Computed values

Within HSEsol, Pb3BiO6 in R-3 is found to have a DOS near EF (about ±0.2 eV) of 0.092 states/eV per atom.

Within DFT (LDA), tetragonal Ag8Ni in No. 139 is found to have a DOS near EF (about ±0.2 eV) of 0.342 states/eV per atom.